DFT results

amorphous SiO2 with 4.1 OH per nm², reaction [CHO2]* + HfCp(NMe2)3 → NMe2* + [CHO2]Hf(C5H5)(NMe2)2 (HfCp(NMe2)3 = (cyclopentadienyl)tris(dimethylamido)hafnium) at a full inhibitor layer of HCOOH (bound by HCOOH + OH* → CHO2* + H2O; 4.1 per nm²), 1.45 nm² cell, gas at 10 Pa / transition-state theory on rev-vdW-DF2//r2SCAN+rVV10 (remark: not checked against measurements; one patch of a glass that a learned potential made; the slab has a lower form; with estimated vibrations) / Arrhenius activation energy of the reaction from the adsorbed state (250 °C): 1.65 eV / log10 of the rate constant of the reaction from the adsorbed state in s⁻¹ (250 °C): -6.5 / log10 of the reverse rate constant in s⁻¹ (250 °C): 2.7 / log10 of the reaction probability per collision (250 °C): -21.2